1. AgIO4 (#88), holes: HSE06 + spin-orbit coupling Seebeck coefficient at 300 K (doping 1e+18 per cm³) 738 μV/K, Seebeck coefficient at 300 K (doping 1e+19 per cm³) 539 μV/K, Seebeck coefficient at 300 K (doping 1e+20 per cm³) 341 μV/K, Seebeck coefficient at 300 K (doping 1e+21 per cm³) 145 μV/K
2. ScInSe3 (#36): r²SCAN and r²SCAN+rVV10 highest polar longitudinal frequency 288 cm-1
3. Ga2Al2As2O9 (#55), holes: r²SCAN + spin-orbit coupling Seebeck coefficient at 600 K (doping 1e+18 per cm³) 823 μV/K, Seebeck coefficient at 600 K (doping 1e+19 per cm³) 625 μV/K, Seebeck coefficient at 600 K (doping 1e+20 per cm³) 426 μV/K, Seebeck coefficient at 600 K (doping 1e+21 per cm³) 227 μV/K
4. PbS3 (P21/m): HSE06 + spin-orbit coupling undoped conductivity over relaxation time (300 K) 1.4e-05 ×10¹⁸ per Ω m s, undoped conductivity over relaxation time (600 K) 0.013 ×10¹⁸ per Ω m s, undoped conductivity over relaxation time (900 K) 0.16 ×10¹⁸ per Ω m s